First-principles data

PbHgS2 (R3m) was studied in r²SCAN+D3(BJ) (remark: doubtful), where its energy of formation equals -0.36 eV per atom.

Cd4SSe2Te (P4mm, #99) was studied in optB88-vdW, where its energy of formation equals -0.48 eV per atom.

Within GGA-PBE, PbTiN2 (P3m1, #156) (remark: doubtful: it includes the strain energy of another functional's geometry) is found to have an energy of formation of -0.44 eV per atom.

Within r²SCAN, SiC (carborundum) (Cm, #8) is found to have an energy of formation of -0.06 eV per atom. Measurements on SiC (phase not stated) find a formation enthalpy of -67 kJ/mol (298 K).

GaAl7N8 (Cm, #8) was studied in GGA-PBE (remark: doubtful: it includes the strain energy of another functional's geometry), where its energy of formation equals -1.28 eV per atom.

TiSnSe2Te2 (Pm, #6) was studied in optB88-vdW, where its energy of formation equals -0.58 eV per atom.

Within PET-OMat-S (machine-learned potential), Mn2HgGe (Pmmm, #47) is found to have an energy of formation of 0.19 eV per atom.

AuCu3In4 (P2/m, #10) was studied in PW91, where its energy of formation equals -0.04 eV per atom.